Computed values

KAlSe$_2$ (space group I4/mcm), ε$_{biax}$ = +2.4% in the (001) plane by r2SCAN meta-GGA => average volume per atom 27 Å^3/atom